Calculated properties

Within RPBE//rev-vdW-DF2, the reaction CH2C* → CHC* + H* on Ru/Si-terminated CsCl-type RuSi(110) (remark: not checked against measurements) is found to have a reaction energy with each species adsorbed separately of 0.91 eV.
Within ωB97M-V//ωB97X-D3(BJ), the gas-phase dissociation InH2(OiPr)⁺ → InH2⁺ + OiPr (remark: not checked against measurements) is found to have a D(0 K) of 1.49 eV.
Within r2SCAN, a Ga atom (bonded to 6 O; 3.57 Å from the defect) at interstitial H (charge -1; as a hydroxyl; nearest metals Ga at 2.5 Å, Ga at 2.5 Å, Ga at 2.6 Å, Ga at 2.7 Å and Ga at 2.7 Å) in amorphous form of Ga2O3 (remark: not checked against measurements; a learned potential made the glass; metals trap two of the electrons, and in HSE06 such forms are almost never as stable as charge +1; includes a lasting rearrangement of the glass; without the cell's charged background, about 0.2 eV higher per unit of positive charge; with the core hole its sign may differ) is found to have an initial-state Ga 1s core-level binding energy shift relative to the Ga average in the defect-free film of -0.01 eV and a Ga 1s binding energy shift in the initial-state approximation, relative to the same atom without the defect of 0.12 eV.
OH⁻ attack on SiH(GeH3)F–H (molecular model of SiGe) in water with rupture of the Si–H bond (1 M etchant, 3 more waters treated explicitly, associative channel, distinct from the lowest-lying path found) was studied in LC-ωPBE-D3(BJ)/SMD//B3LYP-D4 (remark: this method missed its lab check; rough, as a constrained structure stands in for a saddle), where its ΔG‡ at 25 °C (maximum rise in G from the reactants or any prior minimum) equals 60.9 kJ mol⁻¹.
Within r²SCAN-D4//ωB97X-D3(BJ), the gas-phase dissociative ionization e⁻ + TaF(NH2) → Ta(NH2)⁺ + F + 2 e⁻ (remark: not checked against measurements; a ground state's spin is unsure) is found to have a thermodynamic energy threshold E_thr at 0 K of 13.43 eV.
Within PBE0-D3(BJ), the gas-phase reaction AlMeCl2(AsH3) → AlMeCl2 + AsH3 (remark: this method missed its lab check) is found to have an enthalpy of bond dissociation at 298 K of 53.1 kJ mol⁻¹ and a ΔrS(298 K, 1 bar) of 135 J/(mol K).
Within HSE06, B27-BTi (remark: not checked against measurements) is found to have a specific Sharvin conductance, (111) plane of 0.845 ×10¹⁵ S/m² and a ballistic conductance per area, mean over all planes of 0.700 ×10¹⁵ S/m².
Within HISS, O vacancy decorated with 2 H atoms near the amorphous HfO2/amorphous InGaZn4O7 interface (in the amorphous HfO2, 0.2 Å away from interface 1) (remark: one site in one model; one charge is only metastable; the passivant doesn't stay bonded at the defect; the defect moves or rebonds away from this site; a nearby site is lower; a lower state of another sort isn't counted; includes a wider rearrangement of the stack; the same calculation in HSE06 missed its lab check) is found to have an ε(+4/+2) − E_VBM, a-InGaZn4O7 of 3.93 eV.
Within r²SCAN+rVV10, the removal of one surface atom as ZnF2(g) on (10-10)-oriented wurtzite ZnO with 8.9 HF/nm² adsorbed on a previously adsorbate-free surface (1.34 nm² slab cell) (remark: not checked against measurements; a rebuilt layer, which a real surface needn't reach; an upper bound) is found to have an E_removal (easiest site found, any ligands from the surface) of 3.21 eV.
atomic chlorine adsorbed on iridium (111) with iodine preadsorbed at 5.8 atoms/nm² (slab cell with a surface area of 1.03 nm²) was studied in optB88-vdW//rev-vdW-DF2 (remark: the same calculation in rev-vdW-DF2 missed its lab check on clean surfaces), where its E_ad (negative = bound) equals -3.06 eV and its adsorption energy difference from the bare surface (positive if weaker) equals 0.05 eV.
The etch step (*Si)SiHF2 → *SiH + SiF2(g) (SiF2 leaving) on H-terminated Si(111) with one H per top-layer Si atom (1.15 nm² slab cell) was studied in transition-state theory on rev-vdW-DF2//r²SCAN+rVV10 (remark: r2SCAN+rVV10 missed its lab check on barriers), where its decimal logarithm of the rate constant for surmounting the barrier (s⁻¹) at T = 25 °C equals -22.2, its decimal logarithm of the rate constant for surmounting the barrier (s⁻¹) at T = 250 °C equals -7.1 and its decimal logarithm of the rate constant for surmounting the barrier (s⁻¹) at T = 600 °C equals 0.9.
A free-standing 1.18 nm thick (111) film of Al3Sc (space group Pm-3m) (5 atomic layers, with 3.5 O atoms/nm² adsorbed in an ordered layer on the top face, 300 K, current along [10-1]) was studied in PBEsol on rescaled r²SCAN geometries (remark: not checked against measurements), where its ballistic Landauer conductance per unit width at μ − E_F = -0.2 eV equals 5.97 G₀/nm, its ballistic Landauer conductance per unit width at μ − E_F = -0.1 eV equals 5.64 G₀/nm, its ballistic Landauer conductance per unit width at μ − E_F = +0.1 eV equals 5.41 G₀/nm and its ballistic Landauer conductance per unit width at μ − E_F = +0.2 eV equals 5.13 G₀/nm.
Within optB86b-vdW on r²SCAN geometries, vacancy-mediated migration of Sn in CoSi2 (space group Fm-3m) (substitutional on the Si site, paired with V_Si) (remark: the same calculation in r2SCAN missed its lab check; a structure wasn't relaxed in its final electronic state) is found to have an activation energy of diffusion at a fixed vacancy concentration of 1.10 eV.
Within rev-vdW-DF2, the surface reaction CCHCC_ads → CHC_ads + C2_ads over Mo(110) (remark: this method missed its lab check) is found to have an activation energy (E_a) relative to the adsorbed reactant state of 0.30 eV.
interstitial H in amorphous Ga-Zn oxide (Ga:Zn = 1:2) (156-atom sample no. 7) was studied in HSE06 (relaxed in HSE06) + transition-state theory with r²SCAN prefactors (remark: a learned potential made the glass; the activation energy is too high, to judge by measurements), where its activation energy of diffusion for the defect in the +1 charge state, 100–400 °C equals 1.45 eV and its lg(D_0 / cm² s⁻¹), charge state +1, Arrhenius fit over 100–400 °C equals -1.1.
Within r2SCAN, Nb on Al's site in Al (space group Fm-3m) (remark: the same calculation in PBEsol missed its lab check) is found to have a trace of the relaxation volume tensor of 2.3 Å^3, a dE_f/dε for biaxial strain in the (111) plane, tension positive of -16 meV/% and a dE_f/dε (uniaxial stress ∥ [100], tensile ε > 0) of -4 meV/%.